Computed values

We ran phonons alone in r2SCAN, at 300 K on ZrIn$_{3}$ (Pm-3m) and found that its r2SCAN electron mean free path at 300 K is 5.5 nm.